formula; space group; case; method; remark; result; experiment
C1 La1 Re2 Si2; P4/mmm; without spin polarization; DFT-r2SCAN; -; "density 10.22 g/cm³; cohesive energy 6.41 eV/atom; states at Fermi level 0.73 per eV per atom"; -
KTlO; C2/m; -; DFT-HSE06; -; calculated band gap 1.88 eV; -
La-Pt-Au compound LaPtAu; C2/m; -; DFT-PBE; -; formation energy -0.94 eV/atom; -
antiperovskite Co₃SnC; Pm-3m; -; DFT-PBEsol; -; "largest atomic moment 0.47 μB; magnetisation 0.31 T; size of the spin polarisation at Fermi level 19 %; lead of parallel spins over the best other order 11 meV per magnetic atom"; -
CaUF5; P4/mmm; -; DFT-r2SCAN; -; formation energy -4.06 eV/atom; -
cobalt beryllium silicide (Co₃Be₇Si₂); I4/mmm; -; DFT-r2SCAN; -; "largest atomic moment 0.63 μB; magnetisation 0.00 T; size of the spin polarisation at Fermi level 0.0 %; lead of parallel spins over the best other order -2 meV per magnetic atom"; -
Gd-Ag-Zn compound GdAg₂Zn; Fm-3m; -; DFT-r2SCAN; -; formation energy -0.17 eV/atom; -
beryllium molybdenum fluoride (BeMoF₆); R-3; -; r2SCAN+U; the magnetic order is undecided; "largest atomic moment 1.13 μB; magnetisation 0.27 T; lead of parallel spins over the best other order 0.0 meV per magnetic atom"; -
Be1 Ca2 N5; R-3m; -; DFT-PBE; -; "largest atomic moment 0.26 μB; magnetisation 0.09 T; size of the spin polarisation at Fermi level 100 %; lead of parallel spins over the best other order 0.0 meV per magnetic atom"; -
barium iron oxide (Ba₃Fe₃O₇); P4/mmm; -; r2SCAN+U; -; formation energy -2.25 eV/atom; -
Tl2GaAlTe4; I-42m; -; DFT-r2SCAN; -; formation energy -0.51 eV/atom; -
iron sulfide (FeS); Pnma; -; DFT-r2SCAN; -; "largest atomic moment 3.13 μB; magnetisation 0.00 T; size of the spin polarisation at Fermi level 0.0 %; lead of parallel spins over the best other order -195.3 meV per magnetic atom"; FeS (hexagonal): ordered moment 4 μB (for Fe, neutron diffraction)
osmium fluoride (OsF₄); Fdd2; -; r2SCAN+rVV10; -; "spin polarisation of a current along its best direction 0.0 %; largest altermagnetic splitting 0.00 eV; mean altermagnetic splitting 0.000 eV; lead of the best altermagnetic order over the best other -12.2 meV per magnetic atom"; -
Au1 Cl1 Te2; Cmcm; -; r2SCAN+rVV10; -; net magnetic moment 0.00 μB/atom; -
rubidium scandium fluoride (Rb₃ScF₆); P2₁/c; -; DFT-r2SCAN; -; "centre of the filled Rb p states -6.81 eV; height of the F p band's lower edge above the Rb p band's upper edge 4.98 eV"; -
CaAg4SnTe4; P-3m1; -; HSEsol; -; formation energy -0.51 eV/atom; -